Simulation summary

Crystal & Symmetry & System & Functional & Remark & Result \\
\hline
spinel Ni2GeO4 & - & - & Boltzmann equation in r²SCAN+U & - & κC/(κP + κC) at T = 300 K (r2SCAN+U phonon BTE) 2.00 %; r2SCAN+U BTE mode-averaged phonon linewidth normalized by frequency at 300 K 0.90 % \\
Ag2HgSiTeS3(110) slab & Cm, no. 8 & - & r²SCAN+rVV10 & - & surface energy 0.4 J m-2 \\
Sc6Pd5(100) slab & Immm, no. 71 & - & r2SCAN & - & work function φ 3.6 eV \\
SrZr2O5 & Pnma, no. 62 & - & r²SCANh & - & calculated minimum direct band gap 5.52 eV; calculated band gap with SOC 5.49 eV; ρ_calc 4.91 g/cm3; energy relative to the most stable decomposition products 97 meV per atom \\
Ti3P-type Ta3Si & - & - & r²SCAN, for the best-conducting or the mean polarisation & above a zero of ε1 at 0.63 eV that is too damped to count & lowest plasmon energy ħω_p (highest-conductivity or averaged polarization) 21.41 eV \\
Y3InTe2 & Immm & - & HSE06 & without scattering by electrons; metallic, and in good metals electrons carry most of the heat; the lattice part leaves out scattering by electrons, so may be too high & κ_lat (a axis, 300 K, HSE06 BTE) 10.61 W/m·K; κph,b (300 K, HSE06 BTE) 19.36 W/m·K; lattice thermal conductivity along the c axis at 300 K (BTE, HSE06) 10.90 W/m·K; mean phonon thermal conductivity κph at 300 K for isotopically pure material (Boltzmann transport, HSE06) 13.83 W/m·K; κL along the highest-κL direction (BTE, HSE06, 300 K) 19.36 W/m·K \\
shandite-type Ni3Tl2S2 & - & - & r²SCAN+rVV10 & - & majority-minus-minority spin polarisation of the current 14 %; vF (rms) 3.23 10⁵ m/s; lowest Drude plasma frequency in any crystal direction 2.37 eV; ρ × λ 21.6 10⁻¹⁶ Ω m²; minimum ρλ over the transport axes 19.0 10⁻¹⁶ Ω m²; product of bulk resistivity and mean free path along the least favourable axis 29.7 10⁻¹⁶ Ω m² \\
Ti4Os5Al & P4/mmm & (110) surface & r2SCAN & - & surface energy 3.1 J m-2 \\